{"compound": "CsGeClI2", "space_group": "Pmmm", "method": "PET-OMat-S (machine-learned potential)", "lowest optical phonon frequency at Γ (imaginary shown as negative) [cm-1]": -179.8}
{"compound": "AlGa2As2Sb", "space_group": "P3m1", "system": "uniaxial strain ∥ [11-20]: +1.5%, transverse dimensions constant", "method": "GGA-PBEsol", "energy relative to the unstrained structure [meV atom⁻¹]": 1.874, "applied uniaxial stress (σ > 0 for tension) [GPa]": 1.654}
{"compound": "AlBN2", "space_group": "P3m1", "system": "(0001) biaxial strain, ε = +1.5%", "method": "GGA-PBEsol", "calculated direct band gap [eV]": 4.297}
{"compound": "KLaSn2O6", "space_group": "Amm2", "system": "+2% biaxial strain in the (010) plane", "method": "r²SCAN", "electron effective mass m* [m0]": 0.20}